First-principles data

Within mBEEF, calcium tin telluride (CaSnTe₂) (No. 166) is found to have an electron effective mass m* of 0.24 m₀.

Within r²SCAN, ZnMg₂AsClI₂ (No. 6) is found to have an electron effective mass m* of 0.27 m₀.

ZrSi3C4 (P-4m2) was studied in GFN1-xTB (tight binding), where its electron effective mass m* equals 0.83 m₀.

In2P2S2TeSe5 (P1) was studied in r²SCAN, where its electron effective mass m* equals 0.84 m₀.